First-principles data

[DFT-PBE] rhombohedral LuScGaAlO₆ in R3: V/N = 11 Å³/atom